DFT results

TPSS gives Ir$_{6}$ZrHf$_{2}$Sc$_{3}$ in Cmmm (remark: doubtful: it includes the strain energy of another functional's geometry) a formation energy referenced to the P4/mmm phases of ScHfIr$_{2}$ and ScZrIr$_{2}$ of 1.679 meV/atom.